crystal & case & theory & remark & upper bound on log10(k∞/s⁻¹) at 200 °C & upper bound on log10(k∞/s⁻¹) at 300 °C & upper bound on log10(k∞/s⁻¹) at 400 °C \\
\hline
gas-phase reaction SnMe3(NCO) → SnMe3 + NCO & - & a collision-limit estimate on ωB97M-V//PBE0-D3(BJ) & not checked against measurements & -27.0 & -19.1 & -13.6 \\
gas-phase reaction ReCp(CO)2(CNMe) → ReCp(CO)(CNMe) + CO & CNMe: methyl isocyanide & a collision-limit estimate on PBE0-D3(BJ) & not checked against measurements; a ground state's spin is unsure & -16.3 & -10.3 & -6.2 \\
gas-phase reaction BMe2Br → BMeBr + Me & - & a collision-limit estimate on PBE0-D3(BJ) & not checked against measurements & -28.5 & -20.2 & -14.5 \\
gas-phase reaction CoCl2(C2H4) → CoCl2 + C2H4 & - & a collision-limit estimate on CCSD(T)//PBE0-D3(BJ) & not checked against measurements; a large T1 diagnostic & 10.5 & 11.4 & 12.1 \\
the gas-phase reaction GaCl2(dmp) → GaCl2 + dmp & dmp: 3-dimethylaminopropyl & a collision-limit estimate on ωB97M-V//PBE0-D3(BJ) & not checked against measurements & -23.8 & -15.9 & -10.4 \\
the gas-phase reaction Ti(NMe2)3(NiPr2) → Ti(NMe2)3 + NiPr2 & - & a collision-limit estimate on ωB97M(2)//PBE0-D3(BJ) & not checked against measurements & -16.9 & -10.4 & -5.8 \\
gas-phase reaction ZnH(SiH3) → Zn(SiH3) + H & - & a collision-limit estimate on PBE0-D3(BJ) & not checked against measurements & -16.6 & -10.7 & -6.7 \\
the gas-phase reaction Rh(CO)3(NO) → Rh(CO)2(NO) + CO & - & a collision-limit estimate on ωB97M(2)//PBE0-D3(BJ) & not checked against measurements & 6.6 & 8.7 & 10.1 \\